Calculated properties

HSE06, as a correction to r2SCAN predicts that a (110) slab of Sc2TiO5 (scandium titanium oxide) (Cmc21) has a depth of the HSE06 conduction band minimum below the vacuum level of 2.41 eV and a HSE06 ionisation potential (IP) of 7.40 eV.

HSE06, as a correction to r2SCAN gives a (100) slab of ordered ZnSe0.5S0.5 (P-4m2) a depth of the HSE06 conduction band minimum below the vacuum level of 3.77 eV and an IP (HSE06, most stable facet) of 6.46 eV.

HSE06, as a correction to r2SCAN+U gives a (011) slab of CaNdNiTaO6 (P-1) (remark: about 1.7 eV more on a face of like energy; 4f levels left out) a depth of the HSE06 conduction band minimum below the vacuum level of 0.61 eV and a HSE06 ionisation potential (IP) of 5.71 eV.

HSE06, as a correction to r2SCAN+rVV10 gives a (0001) slab of TlYS2 (thallium yttrium sulfide) (R-3m) a depth of the HSE06 conduction band minimum below the vacuum level of 2.10 eV.